DFT results

r2SCAN predicts that Sc$_5$Ni$_3$ (space group #123) (remark: without LO-TO splitting) has a maximum zone-center phonon frequency (no LO-TO splitting) of 255 1/cm. PET-OMAD-S (machine-learned potential) predicts that CdSnPAs (space group #24) (remark: without LO-TO splitting) has a maximum zone-center phonon frequency (no LO-TO splitting) of 321 1/cm. PET-OMat-S (machine-learned potential) gives Mg$_4$CuZn (space group #97) (remark: without LO-TO splitting) a maximum zone-center phonon frequency (no LO-TO splitting) of 256 1/cm. PET-OMAD-S (machine-learned potential) gives Au$_2$Al$_2$S$_2$TeSe (space group #1) (remark: without LO-TO splitting) a maximum zone-center phonon frequency (no LO-TO splitting) of 414 1/cm. PBEsol gives BaBiO2I (space group I4mm) (remark: without LO-TO splitting) a maximum zone-center phonon frequency (no LO-TO splitting) of 392 1/cm. PBEsol predicts that ScFeO$_3$ (space group #167) (remark: doubtful; without LO-TO splitting) has a maximum zone-center phonon frequency (no LO-TO splitting) of 667 1/cm. SOGGA gives CaLiScIn (space group F-43m) (remark: without LO-TO splitting) a maximum zone-center phonon frequency (no LO-TO splitting) of 288 1/cm. HSE06 predicts that Zr$_2$Ru$_3$In (space group #123) (remark: without LO-TO splitting) has a maximum zone-center phonon frequency (no LO-TO splitting) of 276 1/cm.